Simulation summary

formula & symmetry & case & method & remark & result \\
\hline
monoclinic Cr1 Pt5 & Pm & +2.4% uniaxial deformation along [010] & HSE03 & - & density of states N(E) averaged over approximately EF ± 0.4 eV 0.652 states/eV per atom; maximum spin magnetic moment on a single atom 3.474 Bohr magnetons; E_strained − E_unstrained 9.151 meV per atom; uniaxial stress (tension positive) 7.882 GPa \\
Ca2Ta2Ni11Pd & I4/mmm & - & BEEF-vdW & - & density of states N(E) averaged over approximately EF ± 0.4 eV 0.845 states/eV per atom \\
orthorhombic indium(III) antimonide & Cmcm & biaxial ε∥ = -1%, (100) plane & MS-PBEl & doubtful: the cells may differ in a second way, such as a distortion that only some of them made, so their differences needn't come from the stated change & density of states N(E) averaged over approximately EF ± 0.4 eV 0.382 states/eV per atom; E_strained − E_unstrained 2.270 meV per atom \\
hexagonal B1 Pt4 U1 & P6/mmm & +1.5% (11-20) biaxial strain, out-of-plane dimension fixed & DFT (r2SCAN) & doubtful: the cells may be in different spin or electronic states, so their differences needn't come from the stated change & density of states N(E) averaged over approximately EF ± 0.4 eV 0.634 states/eV per atom; spin polarisation near the Fermi level 52.42 %; maximum spin magnetic moment on a single atom 2.554 Bohr magnetons; E_strained − E_unstrained -6.865 meV per atom \\
triclinic Cd5 S2 Se2 Te1 & P1 & ordered Cm structure with 47% unlike-atom pairs & HSEsol & - & density of states N(E) averaged over approximately EF ± 0.4 eV 0.061 states/eV per atom \\
tetragonal Al1 Ni12 Sb3 & P4/mmm & - & DFT (r2SCAN) & - & density of states N(E) averaged over approximately EF ± 0.4 eV 0.670 states/eV per atom; Voigt–Reuss–Hill shear modulus 84.41 GPa; E_VRH 220.8 GPa; C11 289.4 GPa; C12 137.6 GPa; C13 150.5 GPa \\
orthorhombic Nb1 Ta2 Te8 W1 & Pmm2 & - & vdW-DF-cx & - & density of states N(E) averaged over approximately EF ± 0.4 eV 0.625 states/eV per atom \\
tetragonal Ba1 O6 Sr1 Ta1 Zr1 & P4/nmm & under +2.25% shear between [001] and [110] & DFT (r2SCAN) & - & density of states N(E) averaged over approximately EF ± 0.4 eV 0.197 states/eV per atom; E_strained − E_unstrained 1.608 meV per atom; shear stress 1.608 GPa \\
monoclinic Cr1 Pt3 Se8 & C2/m & - & optB88-vdW & - & density of states N(E) averaged over approximately EF ± 0.4 eV 0.265 states/eV per atom; spin polarisation near the Fermi level 17.59 %; maximum spin magnetic moment on a single atom 2.989 Bohr magnetons \\
monoclinic O1 Sc4 Zr1 & C2/c & +4.5% uniaxial deformation along [100] & DFT (PBEsol) & - & density of states N(E) averaged over approximately EF ± 0.4 eV 1.183 states/eV per atom; E_strained − E_unstrained 13.80 meV per atom; uniaxial stress (tension positive) 5.056 GPa \\
tetragonal Al1 Bi2 Ga1 Sn1 & I-4m2 & - & DFT (PBEsol) & - & density of states N(E) averaged over approximately EF ± 0.4 eV 0.497 states/eV per atom \\
ZrTaNbMoS8 & Pmm2 & - & r²SCAN+D3(BJ) & doubtful & density of states N(E) averaged over approximately EF ± 0.4 eV 0.364 states/eV per atom \\
orthorhombic B3 In3 N4 P2 & Amm2 & at 10 GPa & r²SCAN+D3(BJ) & - & density of states N(E) averaged over approximately EF ± 0.4 eV 0.177 states/eV per atom \\
ScCrO4 & I41/amd & no spin & DFT (r2SCAN) & - & density of states N(E) averaged over approximately EF ± 0.4 eV 0.772 states/eV per atom; E − E(FM start) 388.8 meV per Cr atom \\
cubic Ca1 Fe4 Sb12 & Im-3 & spin-polarized, FM & DFT (PBEsol) & - & density of states N(E) averaged over approximately EF ± 0.4 eV 0.719 states/eV per atom; spin polarisation near the Fermi level -43.47 %; maximum spin magnetic moment on a single atom 0.528 Bohr magnetons \\
trigonal Se6 Te4 W5 & P-3m1 & - & DFT (r2SCAN) & - & density of states N(E) averaged over approximately EF ± 0.4 eV 0.381 states/eV per atom \\
tetragonal Ag3 Au5 Zr4 & I4mm & - & MS0 & - & density of states N(E) averaged over approximately EF ± 0.4 eV 0.404 states/eV per atom \\
Fe3CoNi8 & Cmmm & +1% biaxial strain in the (001) plane & hybrid DFT (HSE06) & - & density of states N(E) averaged over approximately EF ± 0.4 eV 0.208 states/eV per atom; spin polarisation near the Fermi level 4.29 %; maximum spin magnetic moment on a single atom 3.475 Bohr magnetons; E_strained − E_unstrained 1.525 meV per atom; mean in-plane stress (negative in compression) 2.256 GPa \\
orthorhombic In2 Ir1 & Fddd & biaxial ε∥ = +1.5%, (001) plane & hybrid DFT (HSE06) & - & density of states N(E) averaged over approximately EF ± 0.4 eV 0.420 states/eV per atom; E_strained − E_unstrained 6.298 meV per atom; mean in-plane stress (negative in compression) 3.364 GPa \\
trigonal Au1 In1 Ni8 Sn2 & P3m1 & at 16 GPa & hybrid DFT (HSE06) & - & density of states N(E) averaged over approximately EF ± 0.4 eV 0.396 states/eV per atom \\
MnFeCo4Ga2 & R3m & - & DFT (r2SCAN) & - & density of states N(E) averaged over approximately EF ± 0.4 eV 0.628 states/eV per atom; spin polarisation near the Fermi level -18.94 %; maximum spin magnetic moment on a single atom 3.224 Bohr magnetons \\
triclinic Cu13 Pd2 & P-1 & biaxial ε∥ = -1.5%, (001) plane & GAM & - & density of states N(E) averaged over approximately EF ± 0.4 eV 0.308 states/eV per atom \\
orthorhombic C4 Cr1 Mo2 W1 & Pmm2 & ordered Pmm2 structure with 44% unlike-atom pairs & TM & - & density of states N(E) averaged over approximately EF ± 0.4 eV 0.251 states/eV per atom \\
TiNbMo14 & Cmmm & +1.5% uniaxial strain along [001] & DFT (PBEsol) & - & density of states N(E) averaged over approximately EF ± 0.4 eV 0.595 states/eV per atom; uniaxial stress (tension positive) 4.171 GPa \\
orthorhombic Ag5 Al7 & Amm2 & - & HSE12 & - & density of states N(E) averaged over approximately EF ± 0.4 eV 0.238 states/eV per atom \\
monoclinic Cu2 Mn2 O6 Te1 & C2/m & - & DFT (r2SCAN) & not the ground state & density of states N(E) averaged over approximately EF ± 0.4 eV 0.149 states/eV per atom; spin polarisation near the Fermi level 77.02 % \\
triclinic Br1 Cl2 Cu3 Te6 & P1 & - & DFT-LDA & - & density of states N(E) averaged over approximately EF ± 0.4 eV 0.285 states/eV per atom \\
monoclinic Hg1 Mg2 O3 & P2/m & - & WC & - & density of states N(E) averaged over approximately EF ± 0.4 eV 0.146 states/eV per atom \\
rhombohedral Hf1 Nb3 O8 & R-3m & same cell size and shape as HfZr3O8 & DFT (PBEsol) & - & density of states N(E) averaged over approximately EF ± 0.4 eV 0.920 states/eV per atom \\
orthorhombic Lu2 Pd6 Sc3 Y1 & Immm & - & HISS & - & density of states N(E) averaged over approximately EF ± 0.4 eV 0.474 states/eV per atom \\
Fe7Pd9 & I4/mmm & +1% biaxial strain in the (110) plane, other dimensions held & DFT (r2SCAN) & not the ground state & density of states N(E) averaged over approximately EF ± 0.4 eV 0.943 states/eV per atom; spin polarisation near the Fermi level -17.18 %; maximum spin magnetic moment on a single atom 3.454 Bohr magnetons; E_strained − E_unstrained 3.202 meV per atom; mean in-plane stress (negative in compression) 3.604 GPa \\
Ti4MoSe8 & C2/m & - & DFT (r2SCAN) & - & density of states N(E) averaged over approximately EF ± 0.4 eV 0.506 states/eV per atom; spin polarisation near the Fermi level -5.90 %; maximum spin magnetic moment on a single atom 1.567 Bohr magnetons \\